First-principles data

- diamond-cubic Ge (Fd-3m), vacancy of Ge next to interstitial O, at the measured lattice, charge -1, spin 1/2, about Cs symmetry, nucleus: Ge with 4 Ge at 2.46 to 2.55 Å, 5.55 Å from the atom with the most spin: PBEsol on HSE06 geometries (remark: probably depends on the cell's size; sensitive to the k-mesh; the isotropic part lacks core polarization) a_iso(⁷³Ge) -26.9 MHz, anisotropic ⁷³Ge hyperfine coupling constant b (A∥ = a + 2b) -1.79 MHz
- zinc-blende Si0.5Ge0.5 (F-43m, #216), interstitial Ge (Ge_i), an ordered alloy, charge +1, spin 1/2, about Cs symmetry, nucleus: Ge with 4 Si at 2.40 to 2.43 Å, 3.18 Å from the atom with the most spin, mean of 2 alike: DD-PBE0 on HSE06 geometries (remark: this charge is never the stable one; the isotropic part lacks core polarization) a_iso(⁷³Ge) -13.9 MHz, anisotropic ⁷³Ge hyperfine coupling constant b (A∥ = a + 2b) -0.59 MHz
- rutile GeO2 (P4_2/mnm, #136), Ge monovacancy (V_Ge), charge -3, spin 1/2, about C1 symmetry, nucleus: Ge with 6 O at 1.74 to 1.97 Å, 1.91 Å from the atom with the most spin: PBEsol on HSE06 geometries (remark: the isotropic part lacks core polarization) a_iso(⁷³Ge) 11.3 MHz, anisotropic ⁷³Ge hyperfine coupling constant b (A∥ = a + 2b) 0.21 MHz